compound & system & theory & remark & core-level Mo 3d5/2 binding energy (from the Fermi level, calibrated to one measured line) [eV] & core-level Mo 3d5/2 binding-energy shift (relative to the substrate's own line) [eV] & initial-state part of the Mo 3d5/2 shift (relative to the substrate's own line) [eV] & final-state (screening) part of the Mo 3d5/2 shift (relative to the substrate's own line) [eV] \\
\hline
uncovered (110) face of molybdenum & surface Mo atom (bonded to 10 Mo, and to Cl of the adsorbate; level with the adsorbate-free surface's top heavy atom; one of 7 alike) beside the adsorbed product of the step WCl5 → WCl4* + Cl*, θ = 0.89 nm⁻² & r2SCAN ΔSCF on r2SCAN+rVV10 geometries & its lab check passed, but had no case like this; the product may have lower forms & 227.71 & -0.19 & -0.05 & -0.14 \\